First-principles data

Ag2Cl6PbSn in R3 by r2SCAN+rVV10 shifted to the HSE06 gap → refractive index at long wavelengths 2.04, electronic permittivity 4.16, refractive index at 589 nm 2.11, birefringence at long wavelengths 0.062, birefringence at 589 nm 0.073, Abbe number 21
AlLa2Rh2 in Cmce by r2SCAN → absorption of a small sphere in water (400 to 700 nm) 14 μm²/μm³, absorption of a small sphere in water (700 to 1350 nm) 5.8 μm²/μm³
Rb6MgCl8 in Fm-3m by r2SCAN+rVV10 → formation energy -2.26 eV/atom
Ga2InMg4 in R-3m by r2SCAN → reflectance (450 nm) 76 %, reflectance (550 nm) 80 %, reflectance (633 nm) 78 %, reflectance (650 nm) 78 %